First-principles data

ordered Mg0.5Zn0.5 in #38 by PET-OMat-S (machine-learned potential) (remark: doubtful: it relaxed to a cell whose proportions differ from the given one's by over 8%) => alloy formation energy referenced to the P63/mmc phases of zinc and magnesium -46.46 meV atom⁻¹